Calculated properties

DFT (r2SCAN) predicts that Ba2Cu2O3 in C2/m, monoclinic has a high-frequency dielectric constant of 4.21, a frequency of the lowest-lying optic mode at the zone centre of 54 cm^-1 and a highest optical phonon frequency for q → 0 including the nonanalytic term of 802 cm^-1.

DFT (r2SCAN) gives RbNaMg2H6 in P4/mmm, tetragonal a high-frequency dielectric constant of 3.37, a frequency of the lowest-lying optic mode at the zone centre of 63 cm^-1 and a highest optical phonon frequency for q → 0 including the nonanalytic term of 1608 cm^-1.

DFT (r2SCAN) gives Ba3Lu2O5Se in P4/mmm a high-frequency dielectric constant of 4.44, a frequency of the lowest-lying optic mode at the zone centre of 39 cm^-1 and a highest optical phonon frequency for q → 0 including the nonanalytic term of 738 cm^-1.

DFT (r2SCAN) gives Ba3Sc2O5I2 in I4/mmm, tetragonal a high-frequency dielectric constant of 4.06, a frequency of the lowest-lying optic mode at the zone centre of 42 cm^-1 and a highest optical phonon frequency for q → 0 including the nonanalytic term of 792 cm^-1.